{"formula": "β-trisilicon tetranitride", "sg": "P63/m, #176", "case": "antisite N on the Si sublattice (N_Si), charge +2, Cs symmetry, local vibrational mode: the 3rd highest of 4, mostly of atoms other than the defect's N, in a phonon gap", "xc": "DFT (r2SCAN)", "fraction of the mode's kinetic energy on one N atom 1.35 Å from the defect N atom": 0.21, "fraction of the mode's kinetic energy on one N atom 1.37 Å from the defect N atom": 0.14, "fraction of the mode's kinetic energy on one N atom 1.36 Å from the defect N atom": 0.14, "fraction of the mode's kinetic energy on a nearby N atom (larger contribution of 2 such atoms)": 0.07, "fractional contribution of a nearby nitrogen atom to the kinetic energy of the mode (lesser of 2 such contributions)": 0.06, "fraction of the mode's kinetic energy localized on the defect's N atom": 0.03}
{"formula": "an O vacancy in amorphous InGaZnO4", "case": "168-atom sample no. 5, Fermi level at the conduction band minimum, against ½O2", "xc": "HSE06 (relaxed in HSE06)", "remark": "a learned potential made the glass; not checked against measurements; corrected for the glass's own relaxation", "formation energy of the most stable site plus percolation barrier for migration, charge +2 [eV]": 3.65}
{"formula": "hydrogen-covered silicon (001)-2×1 surface containing rebonded SB steps", "case": "reaction H* + H* → H2(g) (recombinative desorption) at two neighbouring rebonded atoms at a step's foot (Si-H and Si-H), surface cell area 4.73 nm²", "xc": "r2SCAN+rVV10", "transition-state interatomic distance of the H–H bond made in the reaction [Å]": 0.79, "TS bond length of the shorter of the two Si–H bonds that are cleaved [Å]": 2.31, "TS bond length of the longer of the two Si–H bonds that are cleaved [Å]": 2.31, "lower bound on the imaginary mode frequency at the first-order saddle point [cm^-1]": 303}
{"formula": "aqueous complexation reaction [Ag(H2O)4]⁺ + Cl⁻ = [AgCl(H2O)3]⁰ + H2O", "xc": "PBE0-D3(BJ)/SMD//B3LYP-D4 with 12 explicit outer waters", "remark": "the same calculation in ωB97M-V/SMD missed its lab check; the method's mean absolute error on like measurements is 2.2 log units", "log10 of the complex formation constant at 25 °C": 2.8}
{"formula": "rutile TiO2 with 1 Hf for Ti in 8 formula units", "case": "stress-free, space group C2/m, the ideal rutile cell's axes a ≤ b", "xc": "PBEsol on r2SCAN+rVV10 geometries", "remark": "not checked against measurements", "a-axis Born effective charge averaged over the O atoms [e]": -3.00, "average Z*bb(O) [e]": -3.00, "mean oxygen Born dynamical charge along c [e]": -3.67}
{"formula": "aqueous cleavage of the Hf-N bond of Hf(NH2)3-NHHf(NH2)3 (a cluster model of a nitrogen-rich nitride of Hf) by HF2⁻", "case": "microsolvated by 3 extra waters, 1 mol/L etchant, metal binds the entering ligand first", "xc": "r2SCAN-D4/SMD//B3LYP-D4", "remark": "this method missed its lab check; the metal has fewer neighbors than in many solids, so may react far more easily than its film; the metal may hold too few waters; ωB97M-V's barriers on metals are below measured ones; forms with a further bridge, which can be much lower, were left out", "largest free energy barrier at 25 °C measured from the reactants or any preceding minimum [kJ mol⁻¹]": 45.6, "log10(k_Eyring/s⁻¹) per bond at 25 °C with 1 mol/L etchant": 4.8}
{"formula": "GaAs (gallium monoarsenide)", "case": "vacancy-assisted diffusion of substitutional P on As sites, path: the lowest for long-range travel, charge +1", "xc": "DFT-PBEsol", "diffusion barrier [eV]": 2.22}
{"formula": "antiparallel PtSe2/HfS2 heterobilayer with AbC BaC stacking (PtSe2 on top)", "case": "site letters run upward, cations lowercase and anions uppercase, layers constrained to equal in-plane lattice constants", "xc": "r2SCAN+rVV10", "remark": "not checked against measurements", "energy referenced to the AbC AcB stacking order [meV per unit cell]": 14.83, "interlayer distance between facing atomic planes [Å]": 3.169, "electrostatic potential jump from the vacuum below to the vacuum above [mV]": -107.3, "interlayer shear mode frequency in the rigid-layer approximation [cm^-1]": 11.4, "interlayer breathing frequency ωLB in the rigid-layer model [cm^-1]": 25.8, "interlayer charge transfer (electrons moved from the lower to the upper layer) [×10¹² cm⁻²]": 2.66}
{"formula": "Si-terminated MnP-type NiSi(101) with a flat, clean surface", "case": "cut with its top layer 0.63 Å above the next (Si) layer, termination variant 1, primitive surface cell", "xc": "r2SCAN + Boltzmann transport", "remark": "this method missed its lab check on pure metals", "1 − p, with p the Fuchs specularity parameter (0 for specular reflection)": 0.431, "excess resistivity × film thickness per surface, thick-film limit, mean over current directions [μΩ cm nm]": 11.59, "(ρ_film − ρ0)·t/2 for a thick film with two identical surfaces, j ∥ [010] [μΩ cm nm]": 8.82, "(ρ_film − ρ0)·t/2 for a thick film with two identical surfaces, j ∥ [10-1] [μΩ cm nm]": 14.34, "degree of diffuse electron scattering 1 - p without relaxation (0 when purely specular)": 0.424, "thickness-normalised excess resistivity Δρ·d for one surface of a thick film, 100% diffuse scattering [μΩ cm nm]": 26.90}
{"formula": "isolated neutral Mg–P atom pair", "case": "zero of energy at infinitely separated atoms, lowest electronic state obtained", "xc": "scalar-relativistic PBE0", "remark": "not checked against measurements", "V(r = 0.125 Å) [eV]": 9277.4, "V(r = 0.15 Å) [eV]": 6838.4, "V(r = 0.2 Å) [eV]": 4025.4, "V(r = 0.25 Å) [eV]": 2532.4, "V(r = 0.3 Å) [eV]": 1686.0, "V(r = 0.35 Å) [eV]": 1183.4}
{"formula": "substitutional N at the O site in a-InGaZnO with In:Ga:Zn = 2:1:1", "case": "fourfold O site in the pristine host, with Zn at 1.98 Å and In at 2.07, 2.15 and 2.28 Å", "xc": "HSE06 (relaxed in HSE06)", "remark": "a learned potential made the glass; not checked against measurements, and a related check on crystals missed; one site in one model", "defect correlation energy U_eff [eV]": -0.93}
{"formula": "MoO(N(CH3)2) adsorbed on Mo(110)", "xc": "r2SCAN+rVV10//rev-vdW-DF2", "remark": "the same calculation in rev-vdW-DF2 missed its lab check", "energy of formation from Mo(s), CH4(g), NH3(g), H2O(g) and H2(g) [eV]": 0.01}
{"formula": "alpha-aluminum(III) oxide", "sg": "R-3c, #167", "case": "Cl–H defect pair (Cl_O–H_i), charge +1, spin 1/2, about C1 symmetry, nucleus: O with 4 Al at 1.86 to 1.98 Å and 1 H at 2.03 Å, 2.03 Å from the atom with the most spin", "xc": "DD-PBE0 on HSE06 geometries", "remark": "this charge is never the stable one", "¹⁷O A_iso [MHz]": -35.4, "electron–nuclear dipolar coupling constant T for ¹⁷O (A∥ = A_iso + 2T) [MHz]": -9.19, "electric quadrupole interaction constant eQV_zz/h of O-17 [MHz]": 2.23, "N↑ − N↓ in the atom's Voronoi cell [electrons]": 0.049}
{"formula": "amorphous MoO3 slab with a surface OH density of 4.1 per nm², modeling the native oxide on molybdenum", "case": "reaction [C6H5N]H* + MoO2Cl2 → [C6H5N]MoO2Cl* + HCl at a full inhibitor layer of aniline (bound by aniline + OH* → C6H6N* + H2O; 2.7 per nm²), less one molecule per cell,, 1.46 nm² surface unit cell", "xc": "rev-vdW-DF2//r2SCAN+rVV10", "remark": "not checked against measurements; one patch of a glass that a learned potential made", "final-state energy with products adsorbed, relative to reactants at infinite separation [eV]": 0.31, "reaction energy from the separated reactants to the separated products [eV]": 0.59}
{"formula": "gas-phase dissociative ionization e⁻ + PhPO3H2 → Ph⁺ + PO(OH)2 + 2 e⁻", "case": "parent molecule: phenylphosphonic acid", "xc": "r2SCAN-D4//ωB97X-D3(BJ)", "remark": "not checked against measurements", "thermodynamic energy threshold E_thr at 0 K [eV]": 12.22}
{"formula": "gas-phase reaction TaBr2 → TaBr + Br", "xc": "a collision-limit estimate on PBE0-D3(BJ)", "remark": "not checked against measurements; a ground state's spin is unsure; spin-orbit coupling is treated only roughly", "upper bound on log10(k∞/s⁻¹) at 200 °C": -35.6, "upper bound on log10(k∞/s⁻¹) at 300 °C": -26.6, "upper bound on log10(k∞/s⁻¹) at 400 °C": -20.2}